Simulation summary

* YB2C2 (P4/mbm), (101) surface: r2SCAN surface energy per unit area 1.91 J/m2
* Hf5Zr3N2 (C2/m), (20-1) surface: r2SCAN surface energy per unit area 1.89 J/m2
* BeC2Y2 (110) (I4/mmm, tetragonal): r2SCAN+rVV10 surface energy per unit area 1.30 J/m2
* As16CaSn8Zn7 (105) (I-4, tetragonal): r2SCAN (remark: may be polar) surface energy per unit area 0.71 J/m2
* AlRuSc (10-12) (P-6m2, hexagonal): r2SCAN surface energy per unit area 1.23 J/m2
* ZnNi4O5 (C2/m), (101) surface: r2SCAN surface energy per unit area 1.07 J/m2
* Rh2SiY (0001) (P63/mmc, hexagonal): r2SCAN+rVV10 surface energy per unit area 2.09 J/m2
* K2O7W2 (010) (P21/c, monoclinic): r2SCAN surface energy per unit area 0.21 J/m2